DFT results

α-GaN, technetium substitutional on gallium, charge +2, spin 1, about C3v symmetry, nucleus: Ga with 4 N at 1.92 to 2.04 Å, 3.21 Å from the atom with the most spin, mean of 3 alike | DFT-HSE06 | e²qQ/h for ⁶⁹Ga: 31.7 MHz | quadrupolar asymmetry parameter η_Q: 0.22 | atomic spin population (Voronoi partitioning): 0.012 electrons | l = 0 projected spin population in the atom's PAW sphere: 0.004 electrons | integrated p spin density inside the atomic PAW sphere: 0.009 electrons | d-orbital spin population in the atom's PAW sphere: 0.002 electrons
beta-Ga2O3 (C2/m), S on O's site next to a vacancy of Ga, charge 0, spin 1/2, on the Ga site with 4 O at a mean 1.84 Å and the O site with 3 Ga at a mean 1.87 Å, about C1 symmetry, nucleus: Ga with 6 O at 1.95 to 2.13 Å, 3.43 Å from the atom with the most spin | DD-PBE0 on HSE06 geometries (remark: a lower, rearranged state exists) | e²qQ/h for ⁶⁹Ga: -18.6 MHz | atomic spin population (Voronoi partitioning): -0.002 electrons